{"compound": "a free-standing (011) film of 16 cation layers cut from polar orthorhombic (Pca21) Hf0.5Zr0.5O2", "system": "polar axis c, Hf and Zr in alternate planes, bare", "method": "r2SCAN+rVV10", "remark": "not checked against measurements; it may have no barrier to the lower form; only metastable", "layer-averaged bond length for cation layer 7 (layer 1 at the positive polar face) [Å]": 2.127, "layer-averaged bond length for cation layer 8 (layer 1 at the positive polar face) [Å]": 2.124, "layer-averaged bond length for cation layer 9 (layer 1 at the positive polar face) [Å]": 2.127, "layer-averaged bond length for cation layer 10 (layer 1 at the positive polar face) [Å]": 2.124, "layer-averaged bond length for cation layer 11 (layer 1 at the positive polar face) [Å]": 2.127, "layer-averaged bond length for cation layer 12 (layer 1 at the positive polar face) [Å]": 2.125}